Computed values

Task: estimate the HSE06-D3(BJ)//r²SCAN+rVV10 result for a neutral P atom on Si's site in H-covered 4H-SiC(0001) (0.98 nm² cell) (remark: r2SCAN+rVV10 missed its lab check; its electronic state is in doubt).
Answer: segregation energy from the fifth atomic layer to the top atomic layer (negative if favourable) -0.22 eV, energy of segregation to atomic layer 3 from atomic layer 5 (negative values favor segregation) -0.02 eV and segregation energy from the fifth atomic layer to the top atomic layer, with that site's H gone to the gas as ½ H2 (negative if favourable) -1.23 eV

Q: What does r²SCAN+rVV10 give for a neutral Ga atom on Si's site in H-covered 4H-SiC(0001) (0.98 nm² cell) (remark: this method missed its lab check; a state is metallic, and so sensitive to the k-mesh)?
A: The segregation energy from the fifth atomic layer to the top atomic layer (negative if favourable) is 0.11 eV, the segregation energy from the fifth atomic layer to the third atomic layer (negative if favourable) is 0.03 eV and the segregation energy from the fifth atomic layer to the top atomic layer, with that site's H gone to the gas as ½ H2 (negative if favourable) is -0.86 eV.